DFT results

Compound & Case & Functional & Remark & Result \\
\hline
hydrogen-passivated Si(100)-2×1 surface with one H bonded to each dimer Si atom & reaction Si-H* + Si2Cl6 → Si-Cl* + SiH(SiCl3)Cl2 (ligand's swap with surface hydrogen; SiCl3 = trichlorosilyl), A_cell = 1.18 nm² & transition-state theory on r2SCAN+rVV10 & not checked against measurements & log10 of the reaction rate per free site (s⁻¹) from the gas phase at 1 Torr and 100 °C -14.4; log10 of the reaction rate per free site (s⁻¹) from the gas phase at 1 Torr and 200 °C -11.3; log10 of the reaction rate per free site (s⁻¹) from the gas phase at 1 Torr and 300 °C -9.2; log10 of the reaction rate per free site (s⁻¹) from the gas phase at 1 Torr and 400 °C -7.7; log10(k/s⁻¹) from the adsorbed state at 100 °C -7.7; log10(k/s⁻¹) from the adsorbed state at 200 °C -3.4 \\
low-cristobalite SiO2(101) carrying 4.9 single silanol (≡Si–OH) sites per nm² & etch step (*O)Si(OH)3 + HF(g) → *OH + SiF(OH)3(g) (HF breaking the last Si-O back bond; once the site has reacted with 2 H2O), A_cell = 1.63 nm² & transition-state theory on r2SCAN+rVV10 & this method missed its lab check on barriers & log10 of the reaction rate per free site in s⁻¹ from the gas phase at 1 Torr and 250 °C -4.9; log10 of the reaction rate per free site in s⁻¹ from the gas phase at 1 Torr and 600 °C -2.2; log10(k/s⁻¹) for barrier crossing from the adsorbed state at 25 °C -10.9; log10(k/s⁻¹) for barrier crossing from the adsorbed state at 250 °C -1.0; log10(k/s⁻¹) for barrier crossing from the adsorbed state at 600 °C 4.3 \\